First-principles data

Within rVV10, an ultrathin sheet of Sb₄S₂SeTe₃ (space group Cm) (2-layer) (remark: doubtful) is found to have an ionization energy of 6.06 eV.
The (001) surface of CsAgBr2 (space group P4/nmm) (10.1 Å film) was studied in HSE06, where its ionization energy equals 5.84 eV.
Bi₂Zn₂Ba(101̄1) surface (space group P3̄m1) (7.2 Å thick) was studied in r2SCAN, where its ionization energy equals 3.77 eV.
Within r2SCAN+SOC, ZnHgSeTe(010) surface (space group Pmn2₁) (8.7 Å thick) is found to have an ionization energy of 5.20 eV.
The (11-20) surface of La2ZnVO6 (space group R-3) (8.4 Å film) was studied in HSE06, where its ionization energy equals 5.66 eV.
Within HISS, the (11-20) surface of MgTiN2 (space group R-3m) (13.5 Å film) is found to have an ionization energy of 4.88 eV.
Within PBEsol, Ba₂SeTe(010) surface (space group Pmmn) (16.9 Å thick) is found to have an ionization energy of 4.20 eV.
InTl₄Br₅(110) surface (space group I4/m) (22.0 Å thick) was studied in vdW-DF2, where its ionization energy equals 5.26 eV.